scalar-relativistic Hartree-Fock predicts that a free pair of neutral vanadium and tellurium atoms (lowest-energy state found, zero impact parameter, as a function of c.m. collision energy) (remark: not checked against measurements) has a minimum interatomic separation R_min in a collision at 1000 eV of 0.614 Å and a minimum interatomic separation R_min in a collision at 3000 eV of 0.4311 Å.

scalar-relativistic ωB97M-V predicts that a free pair of neutral copper and technetium atoms (lowest-energy state found, zero impact parameter, as a function of c.m. collision energy) (remark: not checked against measurements) has a minimum interatomic separation R_min in a collision at 1000 eV of 0.606 Å and a minimum interatomic separation R_min in a collision at 3000 eV of 0.4309 Å.

scalar-relativistic CCSD(T) predicts that a free pair of neutral technetium and iodine atoms (lowest-energy state found, zero impact parameter, as a function of c.m. collision energy) (remark: not checked against measurements) has a minimum interatomic separation R_min in a collision at 1000 eV of 0.713 Å and a minimum interatomic separation R_min in a collision at 3000 eV of 0.513 Å.

scalar-relativistic Hartree-Fock predicts that a free pair of neutral chlorine and scandium atoms (lowest-energy state found, zero impact parameter, as a function of c.m. collision energy) (remark: not checked against measurements) has a minimum interatomic separation R_min in a collision at 1000 eV of 0.4634 Å and a minimum interatomic separation R_min in a collision at 3000 eV of 0.3015 Å.

scalar-relativistic MP2 gives a free pair of neutral iron and silver atoms (lowest-energy state found, zero impact parameter, as a function of c.m. collision energy) (remark: not checked against measurements) a minimum interatomic separation R_min in a collision at 3 eV of 1.789 Å, a minimum interatomic separation R_min in a collision at 10 eV of 1.577 Å, a minimum interatomic separation R_min in a collision at 100 eV of 1.052 Å, a minimum interatomic separation R_min in a collision at 300 eV of 0.819 Å, a minimum interatomic separation R_min in a collision at 1000 eV of 0.605 Å and a minimum interatomic separation R_min in a collision at 3000 eV of 0.430 Å.

scalar-relativistic LDA gives an isolated pair of neutral K and Ca atoms (lowest electronic state found, head-on collision, by centre-of-mass energy) (remark: not checked against measurements) a minimum interatomic separation R_min in a collision at 1000 eV of 0.4722 Å and a minimum interatomic separation R_min in a collision at 3000 eV of 0.3074 Å.

scalar-relativistic ωB97M-V predicts that an isolated pair of neutral Ag and Au atoms (lowest electronic state found, head-on collision, by centre-of-mass energy) (remark: not checked against measurements) has a minimum interatomic separation R_min in a collision at 1 eV of 2.022 Å, a minimum interatomic separation R_min in a collision at 3 eV of 1.927 Å, a minimum interatomic separation R_min in a collision at 10 eV of 1.749 Å, a minimum interatomic separation R_min in a collision at 30 eV of 1.529 Å, a minimum interatomic separation R_min in a collision at 100 eV of 1.252 Å and a minimum interatomic separation R_min in a collision at 300 eV of 0.997 Å.

scalar-relativistic CCSD(T) gives an isolated pair of neutral P and Ni atoms (lowest electronic state found, head-on collision, by centre-of-mass energy) (remark: not checked against measurements) a minimum interatomic separation R_min in a collision at 10 eV of 1.318 Å, a minimum interatomic separation R_min in a collision at 30 eV of 1.110 Å, a minimum interatomic separation R_min in a collision at 100 eV of 0.876 Å, a minimum interatomic separation R_min in a collision at 300 eV of 0.682 Å, a minimum interatomic separation R_min in a collision at 1000 eV of 0.4659 Å and a minimum interatomic separation R_min in a collision at 3000 eV of 0.3117 Å.

scalar-relativistic r²SCAN gives a free pair of neutral chlorine and lutetium atoms (lowest-energy state found, zero impact parameter, as a function of c.m. collision energy) (remark: not checked against measurements) a minimum interatomic separation R_min in a collision at 1 eV of 1.730 Å, a minimum interatomic separation R_min in a collision at 3 eV of 1.673 Å, a minimum interatomic separation R_min in a collision at 10 eV of 1.537 Å, a minimum interatomic separation R_min in a collision at 30 eV of 1.331 Å, a minimum interatomic separation R_min in a collision at 100 eV of 1.053 Å and a minimum interatomic separation R_min in a collision at 300 eV of 0.815 Å.

scalar-relativistic Hartree-Fock gives a free pair of neutral magnesium and rubidium atoms (lowest-energy state found, zero impact parameter, as a function of c.m. collision energy) (remark: not checked against measurements) a minimum interatomic separation R_min in a collision at 1 eV of 2.917 Å, a minimum interatomic separation R_min in a collision at 3 eV of 2.335 Å, a minimum interatomic separation R_min in a collision at 10 eV of 1.739 Å, a minimum interatomic separation R_min in a collision at 30 eV of 1.360 Å, a minimum interatomic separation R_min in a collision at 100 eV of 0.990 Å and a minimum interatomic separation R_min in a collision at 300 eV of 0.716 Å.

scalar-relativistic r²SCAN predicts that a free pair of neutral rhodium and rhenium atoms (lowest-energy state found, zero impact parameter, as a function of c.m. collision energy) (remark: not checked against measurements) has a minimum interatomic separation R_min in a collision at 300 eV of 0.950 Å, a minimum interatomic separation R_min in a collision at 1000 eV of 0.725 Å and a minimum interatomic separation R_min in a collision at 3000 eV of 0.533 Å.

scalar-relativistic CCSD(T) gives a free pair of neutral bromine and indium atoms (lowest-energy state found, zero impact parameter, as a function of c.m. collision energy) (remark: not checked against measurements) a minimum interatomic separation R_min in a collision at 1000 eV of 0.668 Å and a minimum interatomic separation R_min in a collision at 3000 eV of 0.4718 Å.

scalar-relativistic r²SCAN gives a free pair of neutral magnesium and iodine atoms (lowest-energy state found, zero impact parameter, as a function of c.m. collision energy) (remark: not checked against measurements) a minimum interatomic separation R_min in a collision at 1 eV of 1.944 Å, a minimum interatomic separation R_min in a collision at 3 eV of 1.843 Å, a minimum interatomic separation R_min in a collision at 10 eV of 1.632 Å, a minimum interatomic separation R_min in a collision at 30 eV of 1.352 Å, a minimum interatomic separation R_min in a collision at 100 eV of 1.027 Å and a minimum interatomic separation R_min in a collision at 300 eV of 0.783 Å.

scalar-relativistic r²SCAN predicts that a free pair of neutral ruthenium and lead atoms (lowest-energy state found, zero impact parameter, as a function of c.m. collision energy) (remark: not checked against measurements) has a minimum interatomic separation R_min in a collision at 1000 eV of 0.751 Å and a minimum interatomic separation R_min in a collision at 3000 eV of 0.550 Å.

scalar-relativistic PBE0 predicts that a free pair of neutral potassium and thallium atoms (lowest-energy state found, zero impact parameter, as a function of c.m. collision energy) (remark: not checked against measurements) has a minimum interatomic separation R_min in a collision at 300 eV of 0.879 Å, a minimum interatomic separation R_min in a collision at 1000 eV of 0.637 Å and a minimum interatomic separation R_min in a collision at 3000 eV of 0.4465 Å.

scalar-relativistic ωB97M-V predicts that a free pair of neutral hydrogen and gold atoms (lowest-energy state found, zero impact parameter, as a function of c.m. collision energy) (remark: not checked against measurements) has a minimum interatomic separation R_min in a collision at 1000 eV of 0.2261 Å and a minimum interatomic separation R_min in a collision at 3000 eV of 0.1319 Å.

scalar-relativistic Hartree-Fock gives a free pair of neutral magnesium and tellurium atoms (lowest-energy state found, zero impact parameter, as a function of c.m. collision energy) (remark: not checked against measurements) a minimum interatomic separation R_min in a collision at 1 eV of 2.106 Å, a minimum interatomic separation R_min in a collision at 3 eV of 1.916 Å, a minimum interatomic separation R_min in a collision at 10 eV of 1.643 Å, a minimum interatomic separation R_min in a collision at 30 eV of 1.336 Å, a minimum interatomic separation R_min in a collision at 100 eV of 1.020 Å and a minimum interatomic separation R_min in a collision at 300 eV of 0.782 Å.

scalar-relativistic Hartree-Fock predicts that an isolated pair of neutral Cr and Sn atoms (lowest electronic state found, head-on collision, by centre-of-mass energy) (remark: not checked against measurements) has a minimum interatomic separation R_min in a collision at 1 eV of 2.208 Å, a minimum interatomic separation R_min in a collision at 3 eV of 2.015 Å, a minimum interatomic separation R_min in a collision at 10 eV of 1.715 Å, a minimum interatomic separation R_min in a collision at 30 eV of 1.430 Å, a minimum interatomic separation R_min in a collision at 100 eV of 1.130 Å and a minimum interatomic separation R_min in a collision at 300 eV of 0.853 Å.

scalar-relativistic PBE0 gives a free pair of neutral potassium and strontium atoms (lowest-energy state found, zero impact parameter, as a function of c.m. collision energy) (remark: not checked against measurements) a minimum interatomic separation R_min in a collision at 1 eV of 2.954 Å, a minimum interatomic separation R_min in a collision at 3 eV of 2.330 Å, a minimum interatomic separation R_min in a collision at 10 eV of 1.831 Å, a minimum interatomic separation R_min in a collision at 30 eV of 1.461 Å, a minimum interatomic separation R_min in a collision at 100 eV of 1.098 Å and a minimum interatomic separation R_min in a collision at 300 eV of 0.815 Å.

scalar-relativistic Hartree-Fock gives an isolated pair of neutral S atoms (lowest electronic state found, head-on collision, by centre-of-mass energy) (remark: not checked against measurements) a minimum interatomic separation R_min in a collision at 1000 eV of 0.4296 Å and a minimum interatomic separation R_min in a collision at 3000 eV of 0.264 Å.

scalar-relativistic CCSD(T) predicts that a free pair of neutral cesium and bismuth atoms (lowest-energy state found, zero impact parameter, as a function of c.m. collision energy) (remark: not checked against measurements) has a minimum interatomic separation R_min in a collision at 300 eV of 1.074 Å, a minimum interatomic separation R_min in a collision at 1000 eV of 0.801 Å and a minimum interatomic separation R_min in a collision at 3000 eV of 0.585 Å.

scalar-relativistic r²SCAN predicts that a free pair of neutral hydrogen and zinc atoms (lowest-energy state found, zero impact parameter, as a function of c.m. collision energy) (remark: not checked against measurements) has a minimum interatomic separation R_min in a collision at 1 eV of 1.132 Å, a minimum interatomic separation R_min in a collision at 3 eV of 1.024 Å, a minimum interatomic separation R_min in a collision at 10 eV of 0.840 Å, a minimum interatomic separation R_min in a collision at 30 eV of 0.635 Å, a minimum interatomic separation R_min in a collision at 100 eV of 0.4279 Å and a minimum interatomic separation R_min in a collision at 300 eV of 0.2841 Å.

scalar-relativistic MP2 predicts that a free pair of neutral zirconium and tin atoms (lowest-energy state found, zero impact parameter, as a function of c.m. collision energy) (remark: not checked against measurements) has a minimum interatomic separation R_min in a collision at 1 eV of 2.073 Å, a minimum interatomic separation R_min in a collision at 30 eV of 1.513 Å, a minimum interatomic separation R_min in a collision at 100 eV of 1.210 Å, a minimum interatomic separation R_min in a collision at 300 eV of 0.942 Å and a minimum interatomic separation R_min in a collision at 1000 eV of 0.699 Å.

scalar-relativistic Hartree-Fock gives a free pair of neutral phosphorus and potassium atoms (lowest-energy state found, zero impact parameter, as a function of c.m. collision energy) (remark: not checked against measurements) a minimum interatomic separation R_min in a collision at 1000 eV of 0.4384 Å and a minimum interatomic separation R_min in a collision at 3000 eV of 0.2765 Å.